Calculated properties

| Crystal | Space group | Case | Theory | Remark | Emission FWHM at 300 K for electron capture in charge state 0 [eV] |
|---|---|---|---|---|---|
| HfZrO4 | Cmmm | Cr on Zr's site | DFT-HSE06 | this method missed its lab check on levels | 0.72 |